[DFT-PBEsol] tetragonal potassium gold bromide K3Au2Br [P4/mmm]: elastic constant C33 = 31.95 GPa, elastic constant C44 = 10.19 GPa, Poisson's ratio (Hill average) = 0.258, longitudinal speed of sound in a polycrystal = 2.422 km/s, transverse speed of sound in a polycrystal = 1.382 km/s, elastic Debye temperature = 147.6 K
[DFT-PBEsol] trigonal Na3IF2 [P-3m1]: bulk modulus = 29 GPa
[DFT-PBEsol] orthorhombic Al2In3P4Sb [Imm2]: lowest optical phonon at the zone centre (negative if imaginary) = 40.38 cm⁻¹
[DFT-HSE06] La2Ni3Ge [P-6m2] (remark: without LO-TO splitting): highest zone-center phonon frequency = 229 cm⁻¹